Calculated properties

Ag2SiS3 (No. 14) was studied in DFT (r2SCAN), where its direction-averaged hole mass mh (harmonic mean) equals 1.681 m_e. carbon dioxide-III (No. 64) (at a pressure of 2 GPa) was studied in r2SCAN+rVV10, where its direction-averaged hole mass mh (harmonic mean) equals 2.224 m_e. MgSn3O4 (I4mm) was studied in r2SCAN+rVV10, where its direction-averaged hole mass mh (harmonic mean) equals 0.918 m_e. SiSe2 (silicon diselenide) (No. 164) (biaxially strained by +1.5% in the (0001) plane) was studied in LDA (VWN), where its direction-averaged hole mass mh (harmonic mean) equals 0.379 m_e. Within DFT-PBEsol, Ag3PSe4 (No. 31) is found to have a direction-averaged hole mass mh (harmonic mean) of 0.754 m_e. Within WC, Ag2MgSiSSe3 (No. 8) is found to have a direction-averaged hole mass mh (harmonic mean) of 0.743 m_e. La2LuYO6 (No. 164) was studied in DFT (LDA) (remark: doubtful), where its direction-averaged hole mass mh (harmonic mean) equals 3.999 m_e. MgRb2Cl2Br2 (No. 139) was studied in DFT (r2SCAN), where its direction-averaged hole mass mh (harmonic mean) equals 1.947 m_e, its VRH shear modulus G equals 10.15 GPa, its Young's modulus E in the Hill approximation equals 26.39 GPa, its C11 equals 43.13 GPa and its C12 equals 14.76 GPa. Within DFT-PBEsol, a 2D sheet of GeBiSbTe4 is found to have a direction-averaged hole mass mh (harmonic mean) of 0.325 m_e. NbAlSc2O7 (No. 12) (C2/m chemical order, 100% hetero-pairs) was studied in DFT-PBEsol (remark: doubtful), where its direction-averaged hole mass mh (harmonic mean) equals 4.064 m_e. FeAc2NaO6 (No. 225) was studied in BEEF-vdW (remark: not the ground state; doubtful), where its direction-averaged hole mass mh (harmonic mean) equals 2.403 m_e. GaB2P2Sb (No. 156) was studied in DFT (r2SCAN), where its direction-averaged hole mass mh (harmonic mean) equals 0.229 m_e. beta-germanium nitride (biaxially strained by +3% in the (11-20) plane) was studied in DFT-PBEsol, where its direction-averaged hole mass mh (harmonic mean) equals 1.433 m_e, its E_strained − E_unstrained equals 22.30 meV/atom and its average in-plane normal stress (+ tensile, − compressive) equals 9.489 GPa. Within DFT-PBEsol, Al2PAs (No. 31) (uniaxially strained by +1.2% along [010]) is found to have a direction-averaged hole mass mh (harmonic mean) of 0.363 m_e, an E_strained − E_unstrained of 1.074 meV/atom and a uniaxial stress (+ tensile, − compressive) of 1.362 GPa. Within DFT-PBEsol, Si2C3 (No. 12) is found to have a direction-averaged hole mass mh (harmonic mean) of 0.412 m_e and a median optical excitation energy of 5.501 eV. Within r2SCAN+D3(BJ), C2Cl4N3P (Cmcm) (+0.5% biaxial strain in the (001) plane) is found to have a direction-averaged hole mass mh (harmonic mean) of 1.897 m_e, an E_strained − E_unstrained of 0.090 meV/atom and an average in-plane normal stress (+ tensile, − compressive) of 0.147 GPa. C3H12AlN (No. 160) was studied in MVS (remark: doubtful), where its direction-averaged hole mass mh (harmonic mean) equals 3.575 m_e. Within r2SCAN+D3(BJ), C14H18Ag2Cl4N2 (No. 12) (remark: doubtful) is found to have a direction-averaged hole mass mh (harmonic mean) of 2.893 m_e. Nb2SrBa3O9 (No. 164) (uniaxially strained by -1.2% along [11-20]) was studied in DFT (r2SCAN) (remark: doubtful), where its direction-averaged hole mass mh (harmonic mean) equals 1.852 m_e. ZnSc4As4S (R3m) (-1% uniaxial strain along [11-20]) was studied in DFT-PBEsol, where its direction-averaged hole mass mh (harmonic mean) equals 1.840 m_e, its E_strained − E_unstrained equals 0.260 meV/atom and its uniaxial stress (+ tensile, − compressive) equals -0.302 GPa. BaNiO3 (barium nickelate) (No. 186) (biaxially strained by +2% in the (10-10) plane) was studied in DFT (r2SCAN), where its direction-averaged hole mass mh (harmonic mean) equals 2.060 m_e. Within DFT (r2SCAN), GaMgF5 (No. 15) (biaxially strained by -2.4% in the (100) plane) is found to have a direction-averaged hole mass mh (harmonic mean) of 3.535 m_e, an E_strained − E_unstrained of 12.23 meV/atom and an average in-plane normal stress (+ tensile, − compressive) of -6.588 GPa. C18H14N2S4 (P21/c) (+0.5% biaxial strain in the (100) plane) was studied in r2SCAN+D4 (remark: doubtful), where its direction-averaged hole mass mh (harmonic mean) equals 5.037 m_e. AuLaO2 (No. 58) (biaxially strained by +1.5% in the (010) plane) was studied in HLE17, where its direction-averaged hole mass mh (harmonic mean) equals 1.324 m_e. La2Ba2O5 (No. 14) (biaxially strained by -0.75% in the (001) plane) was studied in DFT-PBEsol (remark: doubtful), where its direction-averaged hole mass mh (harmonic mean) equals 2.655 m_e. Within DFT-PBEsol, Sr3AsClBr2 (No. 123) (biaxially strained by -0.5% in the (001) plane) is found to have a direction-averaged hole mass mh (harmonic mean) of 0.350 m_e, an E_strained − E_unstrained of 0.449 meV/atom and an average in-plane normal stress (+ tensile, − compressive) of -0.467 GPa. MgSr4Se5 (No. 139) (in the unit cell of Sr4MgS5) was studied in DFT-PBEsol, where its direction-averaged hole mass mh (harmonic mean) equals 0.392 m_e. Within vdW-DF2, B2 cesium bromide (biaxially strained by -2.4% in the (110) plane) (remark: doubtful) is found to have a direction-averaged hole mass mh (harmonic mean) of 1.335 m_e. defect chalcopyrite mercury gallium selenide (No. 82) (uniaxially strained by +3% along [001]) was studied in DFT (r2SCAN), where its direction-averaged hole mass mh (harmonic mean) equals 0.294 m_e, its E_strained − E_unstrained equals 2.261 meV/atom and its uniaxial stress (+ tensile, − compressive) equals 0.990 GPa. Within PBEsol+D3, AlGa2P3 (No. 8) is found to have a direction-averaged hole mass mh (harmonic mean) of 0.304 m_e. Within rev-vdW-DF2, Ga2Se3S2 (Cm) is found to have a direction-averaged hole mass mh (harmonic mean) of 0.340 m_e. Sr2CaO2I2 (C2/m) was studied in DFT-PBEsol, where its direction-averaged hole mass mh (harmonic mean) equals 1.163 m_e, its VRH shear modulus G equals 15.18 GPa, its Young's modulus E in the Hill approximation equals 39.32 GPa, its isotropic Poisson ratio (VRH) equals 0.295 and its longitudinal acoustic velocity (polycrystalline average) equals 3.384 km/s.